rock-salt MnSe, transition: Néel by r2SCAN linear response -> Curie-Weiss temperature by linear response -367 K, magnon bandwidth by linear response 23 meV, magnon speed by linear response 12.6 km/s [lab value: Curie-Weiss temperature -373 K (α, B1)]